We ran r2SCAN+rVV10 on tetragonal Rb2MgSnSe2S2 (space group No. 113) and found that its area-weighted mean surface energy from the Wulff construction is 0.38 J/m², its percentage area of the main crystallographic form in the equilibrium habit is 49 %, its flatness of the equilibrium crystal habit is 1, its elongation of the Wulff shape is 1.99, its sphericity Ψ of the equilibrium particle shape is 0.87 and its E_form (5 nm NP) is -1.120 eV per atom.